We ran revTPSS on RuIrS4 (P2_1/c, no. 14) (remark: doubtful: it includes the strain energy of another functional's geometry) and found that its formation energy referenced to the Pa-3 phases of IrS2 and RuS2 is 8.680 meV atom⁻¹.